Calculated properties

AgPbBr2Cl (Pm) by GGA-PBEsol → highest Γ-point phonon frequency of the simulation cell 176.3 cm^-1, E_mix (ref. AgPbBr3 and AgPbCl3, both Pm) 2.722 meV/atom